We ran r2SCAN on GeMnO (Pmn2_1, #31) and found that its mean atomic volume is 13.8 Å³/atom.

When InK3Se3 (C2/m, #12) is calculated with r2SCAN+rVV10, the mean atomic volume is 33.7 Å³/atom.